{"formula": "Li3Ge", "sg": "Fm-3m", "xc": "r2SCAN+rVV10", "remark": "doubtful: it includes the strain energy of another functional's geometry", "formation energy from the elements [eV per atom]": -0.4}
{"formula": "Sr2Zr3O8", "sg": "C2/m", "xc": "r2SCAN meta-GGA", "formation energy from the elements [eV per atom]": -3.6}